Computed values

With PBEsol+D3(BJ), we obtain for monoclinic ZnCdMg₄O₆ in #10 a formation energy of -2.5 eV per atom.